A neutral Cr vacancy in Rh2CrIn (Fm-3m) (Cr-rich) was studied in r2SCAN meta-GGA, where its ΔE_f equals 1.44 eV.
Within r2SCAN+rVV10, a neutral As vacancy in FeAsS (P21/c) (As-rich) is found to have a ΔE_f of 2.78 eV.
A neutral Ca vacancy in CaPdBi2 (P4/nmm) (Ca-rich) was studied in r2SCAN meta-GGA, where its ΔE_f equals 2.83 eV.
The V_N[0] defect in ScHf₅N₅ (#12) (N-rich) was studied in r2SCAN meta-GGA, where its ΔE_f equals 4.00 eV.
The V_S[0] defect in PtSiS (#29) (S-rich) was studied in HSE06 hybrid DFT, where its ΔE_f equals 3.67 eV.
Within r2SCAN meta-GGA, the V_N[0] defect in In₂Hf₅N₃ (#166) (N-rich) is found to have a ΔE_f of 3.76 eV.
Within r2SCAN meta-GGA, the V_Sr[0] defect in SrZrP₂ (#166) (Sr-rich) is found to have a ΔE_f of 4.58 eV.
Within r2SCAN meta-GGA, the V_Zn[0] defect in chalcopyrite ZnSiP₂ (#122) (Zn-rich) is found to have a ΔE_f of 3.59 eV.
Within r2SCAN+rVV10, the V_Bi[0] defect in BiSb₃F₂₀ (#5) (Bi-rich) is found to have a ΔE_f of 12.50 eV.
The v_N[0] defect in Ba₄VN₄ (#2) (N-rich) was studied in r2SCAN meta-GGA, where its ΔE_f equals 2.53 eV.
Within HSE06 hybrid DFT, the V_Se[0] defect in Cs₂CdSe₂ (#72) (Se-rich) is found to have a ΔE_f of 3.07 eV.
Within r2SCAN meta-GGA, the V_O[0] defect in cubic ZrO₂ (O-rich) is found to have a ΔE_f of 6.14 eV.
Within r2SCAN meta-GGA, the V_O[0] defect in Sr₂RhO₄ (#142) (O-rich) is found to have a ΔE_f of 2.77 eV.
The V_Zn[0] defect in AgZn₂InTe₄ (#121) (Zn-rich) was studied in r2SCAN meta-GGA, where its ΔE_f equals 2.18 eV.
Within r2SCAN meta-GGA, the V_Se[0] defect in LiZn₂AlSe₄ (#121) (Se-rich) is found to have a ΔE_f of 3.77 eV.
The V_Co[0] defect in Nd₂Co₃Al₉ (#63) (Co-rich) was studied in r2SCAN meta-GGA, where its ΔE_f equals 2.18 eV.